[PBEsol] Si: the Si(001) surface with 1 B and 2 Si added, structure bd76ed: energy relative to the starting structure = -2.22 eV
[PBEsol] HfO2: monoclinic HfO2 with 2 Ta added, and 2 Hf and 1 O removed, in charge state +2, structure de2a83: energy relative to the starting structure = -0.48 eV